crystal, space group, system, method, E_f [eV]
BaCdO₂, No. 62, "neutral vacancy on the O sublattice, μ_O at the O-rich limit", DFT (r2SCAN), 3.57
SrRh₆Sb₄, No. 187, "neutral vacancy on the Sb sublattice, μ_Sb at the Sb-rich limit", DFT (r2SCAN), 2.88
LuV₂O₆, No. 2, "neutral vacancy on the vanadium sublattice, μ_V at the V-rich limit", r2SCAN+U, 6.93
BaSrFe₄O₈, No. 162, "neutral vacancy on the O sublattice, μ_O at the O-rich limit", r2SCAN+U, 3.22